Q: What does r2SCAN give for PdAg4Au [C2/m]?
A: The shear modulus is 34.8 GPa, the Young's modulus is 95.4 GPa, the Poisson ratio is 0.37, the density is 12.1 g/cm³, the hydrostatic bulk modulus is 123 GPa and the universal anisotropy index is 1.2.

Q: What does r²SCAN+rVV10 shifted to the HSE06 gap give for BaGeP2 [C2/c]?
A: The refractive index at long wavelengths is 2.97, the electronic permittivity is 8.83, the refractive index at 589 nm is 3.45, the birefringence at long wavelengths is 0.004, the birefringence at 589 nm is 0.056 and the onset of direct absorption at 1 per μm is 2.01 eV.

Q: What does r2SCAN give for TiAg3Zn4 intermetallic [P4/mmm, no. 123]?
A: The bulk modulus is 109 GPa.

Q: What does r²SCAN+rVV10 give for barium rhodium gold nitride (Ba2RhAuN) [P4/mmm, no. 123] (remark: metallic, and in good metals electrons carry most of the heat)?
A: The bulk over shear modulus is 2.23, the longitudinal sound speed is 3.72 km/s, the transverse sound speed is 1.97 km/s, the mean sound speed is 2.20 km/s, the Debye temperature is 226 K and the minimum lattice thermal conductivity is 0.51 W/(m K).

Task: estimate the r2SCAN result for scandium selenide (ScSe) [P-6m2, no. 187].
Answer: states at the Fermi level 0.28 per eV per atom

Q: What does HSE06 give for calciborite (B2CaO4)?
A: The calculated least direct gap is 7.92 eV and the calculated band gap with spin-orbit coupling is 7.90 eV.

Task: estimate the r2SCAN result for Sc3CoRu2Ga3 [P-62m].
Answer: field gradient Vzz (Ga) 3.31 ×10²¹ V/m², field gradient's asymmetry (Ga) 0.45, quadrupole coupling size (Ga) 13.7 MHz and highest NQR line (Ga) 7.07 MHz

Task: estimate the r2SCAN result for SrCu2O3 [Cmmm].
Answer: electrons per atom (filled shells, Cu 3d) 9.2, band centre from the valence band top (filled shells, Cu 3d) -2.62 eV, electrons per atom (filled shells, O 2p) 5.2 and band centre from the valence band top (filled shells, O 2p) -3.29 eV

Q: What does r²SCAN+U shifted to the HSE06 gap give for Mn2TiSnO6 [R3]?
A: The onset of direct absorption at 1 per μm is 3.41 eV, the calculated onset above band gap is 0.29 eV, the onset of direct absorption at 10 per μm is 3.55 eV, the direct absorption at 589 nm is 0.00 per μm and the efficiency of an ideal solar cell 0.5 μm thick by direct absorption is 1.6 %.

Q: What does r²SCAN+rVV10 give for C30H20Cu4N2O16 [P-1, no. 2]?
A: The bulk over shear modulus is 2.34, the longitudinal sound speed is 5.02 km/s, the transverse sound speed is 2.62 km/s, the mean sound speed is 2.93 km/s, the Debye temperature is 402 K and the minimum lattice thermal conductivity is 1.2 W/(m K).

Q: What does r2SCAN give for yttrium rhodium selenide (Y2RhSe) [Cmcm, no. 63]?
A: The states at the Fermi level is 0.63 per eV per atom.

Task: estimate the r2SCAN result for B3Ba3O9Y [R-3, no. 148].
Answer: mean Bader charge (Ba) 1.62 e, mean Bader charge (Y) 2.28 e, mean Bader charge (B) 2.39 e and mean Bader charge (O) -1.59 e

Task: estimate the r²SCAN+rVV10 result for chalcopyrite CuGaTe2 [I-42d].
Answer: bulk modulus 58 GPa
Experiment gives it a bulk modulus of 44 GPa (chalcopyrite).

Q: What does r2SCAN give for Ba2Mg4In3Al intermetallic [P-4m2, no. 115]?
A: The field gradient Vzz (Ba) is 2.90 ×10²¹ V/m², the field gradient's asymmetry (Ba) is 0.05, the quadrupole coupling size (Ba) is 16.6 MHz, the highest NQR line (Ba) is 8.29 MHz, the field gradient Vzz (Al) is -2.21 ×10²¹ V/m² and the field gradient's asymmetry (Al) is 0.00.

Task: estimate the r2SCAN result for Cl4F2K2Sn [C2/m, no. 12].
Answer: r2SCAN gap without the coupling 3.83 eV

Task: estimate the r²SCAN+rVV10 result for Ba4AuZn intermetallic [P4/mmm, no. 123].
Answer: volume 42 Å³ per atom